{"formula": "Cu(IO3)2", "sg": "P21", "xc": "r2SCAN+U", "density [g/cm³]": 5.19, "energy above competing phases [meV/atom]": -60, "experiment": "density = 5.275 g/cm³ (α, monoclinic)"}
{"formula": "LaBN2", "sg": "No. 2", "xc": "G0W0@r2SCAN, before the exciton", "calculated band gap by G0W0, before the exciton [eV]": 3.61}
{"formula": "LaHf2Ir2", "sg": "No. 139", "xc": "r2SCAN meta-GGA", "density [g/cm³]": 13.04, "energy above competing phases [meV/atom]": -15, "cohesive energy [eV/atom]": 7.08, "states at Fermi level [per eV per atom]": 0.84}
{"formula": "Sr6ZrO8", "sg": "Fm-3m", "xc": "Boltzmann equation in the hybrid HSE06", "share of the lattice thermal conductivity that is tunnelling between modes at 300 K by the Boltzmann equation in HSE06 [%]": 8.16, "ratio of the best direction's lattice thermal conductivity to the worst's at 300 K by the Boltzmann equation in HSE06": 1.00, "lattice thermal conductivity in its worst direction at 300 K by the Boltzmann equation in HSE06 [W/(m K)]": 4.47, "mean width of the phonons, as a share of their frequency, in HSE06 at 300 K [%]": 2.8, "mean lattice thermal conductivity in HSE06 at 300 K [W/(m K)]": 4.47}